Simulation summary

a shorted capacitor of tetragonal (P4mm) PbTiO3 (001) between Pt(001) electrodes, 17 cation planes thick, ending in PbO, fcc Pt strained to fit the film, abrupt single-domain model, with La in place of all the outermost cations at its top interface by LDA on r2SCAN+rVV10 geometries (remark: not checked against measurements; carriers spilled into the film in r2SCAN+rVV10, so barriers and fields reflect a pinned band edge, not the interface; a band edge is near the Fermi level in r2SCAN+rVV10, so carriers may spill into the film) → average electron barrier of the two contacts, poled up minus poled down -0.84 eV
a shorted capacitor of polar (Pca21) Hf0.5Zr0.5O2 (001) between Ti-ended TiN(111) electrodes, 8 cation planes thick, ordered alloy, rock-salt TiN strained to fit the film, abrupt single-domain model, polarization counted from cubic fluorite, with 1/2 O added for each outermost cation at its top interface by PBEsol on r2SCAN+rVV10 geometries (remark: not checked against measurements) → average electron barrier of the two contacts, poled up minus poled down 0.05 eV, energy difference between polarization states (up minus down) 0.17 J m⁻²
zero-bias junction of w-Al0.67Sc0.33N(0001) with Ti-terminated TiN(111) on both sides, 8 cation planes thick, ordered alloy with zigzag chains of the rarer cation, rock-salt TiN strained to fit the film, single domain, with 1/3 N added for each outermost cation at its top interface by TASK on r2SCAN+rVV10 geometries (remark: not checked against measurements; the electrode is strained by up to 5.6%; an interface reacted; carriers spilled into the film in r2SCAN+rVV10, so barriers and fields reflect a pinned band edge, not the interface) → average electron barrier of the two contacts, poled up minus poled down 0.51 eV
ferroelectric Pca2_1 Hf0.5Zr0.5O2(001) film sandwiched between Mo(110) electrodes under short-circuit conditions, 8 cation layers thick, ordered alloy, bcc Mo strained to match the film, abrupt single-domain model, polarization referenced to cubic fluorite, 1/2 N added per outermost cation at the top interface by r2SCAN+rVV10 (remark: not checked against measurements) → average electron barrier of the two contacts, poled up minus poled down 0.11 eV, energy difference between polarization states (up minus down) -0.20 J m⁻², top electrode (TE) bias at which neither polarisation direction is energetically favoured (first-order approximation) 0.18 V
ferroelectric Pca2_1 Hf0.5Zr0.5O2(001) film sandwiched between W(110) electrodes under short-circuit conditions, 8 cation planes thick, ordered alloy, bcc W strained to fit the film, single domain, polarization counted from cubic fluorite, with Si in place of all the outermost cations at its top interface by TASK on r2SCAN+rVV10 geometries (remark: not checked against measurements; an interface reacted) → average electron barrier of the two contacts, poled up minus poled down -0.54 eV
tetragonal P4mm PbTiO3(001) slab between two TiN(001) contacts held at the same potential, 16 cation planes thick, ending in TiO2 below and PbO above, rock-salt TiN strained to fit the film, abrupt single-domain model by TASK on r2SCAN+rVV10 geometries (remark: not checked against measurements; the electrode is strained by up to 8.1%; sensitive to the k-mesh; carriers spilled into the film in r2SCAN+rVV10, so barriers and fields reflect a pinned band edge, not the interface) → average electron barrier of the two contacts, poled up minus poled down 0.07 eV
tetragonal BaTiO3(001) film (space group P4mm) between two short-circuited RuO2-terminated SrRuO3(001) electrodes, 17 cation planes thick, ending in BaO, cubic perovskite SrRuO3 strained to fit the film, abrupt single-domain model, with Ca in place of all the outermost cations at its top interface by LDA on r2SCAN+rVV10 geometries (remark: not checked against measurements; sensitive to spin; a band edge may be pinned at the Fermi level; a band edge is near the Fermi level in r2SCAN+rVV10, so carriers may spill into the film) → average electron barrier of the two contacts, poled up minus poled down 0.05 eV
a shorted capacitor of wurtzite Al0.67Sc0.33N (0001) between Pt(111) electrodes, 8 cation planes thick, ordered alloy with zigzag chains of the rarer cation, fcc Pt strained to fit the film, single domain, with 1 N added for each outermost cation at its top interface by r2SCAN+rVV10 (remark: not checked against measurements; an interface reacted) → average electron barrier of the two contacts, poled up minus poled down -0.43 eV, energy difference between polarization states (up minus down) -1.37 J m⁻², top electrode (TE) bias at which neither polarisation direction is energetically favoured (first-order approximation) 0.65 V
short-circuited Al(111)/wurtzite Al0.67Sc0.33N(0001)/Al(111) capacitor, 8 cation planes thick, ordered alloy with zigzag chains of the rarer cation, fcc Al strained to fit the film, abrupt single-domain model, with 1/3 F added for each outermost cation at its top interface by RPBE on r2SCAN+rVV10 geometries (remark: not checked against measurements; an electrode reconstructed) → average electron barrier of the two contacts, poled up minus poled down -0.58 eV, energy difference between polarization states (up minus down) -0.06 J m⁻²
a shorted capacitor of tetragonal (P4mm) PbTiO3 (001) between RuO2-ended SrRuO3(001) electrodes, 17 cation planes thick, ending in PbO, cubic perovskite SrRuO3 strained to fit the film, abrupt single-domain model, with Sr in place of all the outermost cations at its top interface by RPBE on r2SCAN+rVV10 geometries (remark: not checked against measurements; carriers spilled into the film in r2SCAN+rVV10, so barriers and fields reflect a pinned band edge, not the interface; sensitive to spin; a band edge is near the Fermi level in r2SCAN+rVV10, so carriers may spill into the film) → average electron barrier of the two contacts, poled up minus poled down -0.38 eV
ferroelectric Pca2_1 Hf0.5Zr0.5O2(111) film sandwiched between Ru(0001) electrodes under short-circuit conditions, 6 cation planes thick, ordered alloy, hcp Ru strained to fit the film, abrupt single-domain model, polarization counted from cubic fluorite, with 1/2 O added for each outermost cation at its top interface by PBEsol on r2SCAN+rVV10 geometries (remark: not checked against measurements) → average electron barrier of the two contacts, poled up minus poled down -0.02 eV, energy difference between polarization states (up minus down) -0.51 J m⁻²
shorted capacitor of wurtzite Al0.67Sc0.33N (0001) on Pt(111) and under Al(111), 8 cation planes thick, ordered alloy with zigzag chains of the rarer cation, fcc Pt and fcc Al strained to fit the film, abrupt single-domain model by TASK on r2SCAN+rVV10 geometries (remark: not checked against measurements; an electrode reconstructed) → average electron barrier of the two contacts, poled up minus poled down -0.27 eV
short-circuited Mo(110)/wurtzite Al0.67Sc0.33N(0001)/Mo(110) capacitor, 8 cation planes thick, ordered alloy with zigzag chains of the rarer cation, bcc Mo strained to fit the film, abrupt single-domain model, with 2/3 N added for each outermost cation at its top interface by r2SCAN+rVV10 (remark: not checked against measurements; an electrode reconstructed) → average electron barrier of the two contacts, poled up minus poled down -0.22 eV, energy difference between polarization states (up minus down) -1.53 J m⁻², top electrode (TE) bias at which neither polarisation direction is energetically favoured (first-order approximation) 0.72 V